methylated a-SiO2 (SiOCH model) with 2.8 Si-CH3 and 1.4 OH per nm², MoO2Cl2 adsorbed on a full inhibitor layer of acetic acid (bound by AcOH + OH* → C2H3O2* + H2O; 0.7 per nm²), slab cell with a surface area of 1.45 nm² by transition-state theory on optB88-vdW//r2SCAN+rVV10 (remark: not checked against measurements; one patch of a glass that a learned potential made; the slab may have a lower form; with estimated vibrations) -> 250 °C rate constant for desorption as the intact molecule, as log10(k/s⁻¹) 11.8, 400 °C rate constant for desorption as the intact molecule, as log10(k/s⁻¹) 12.9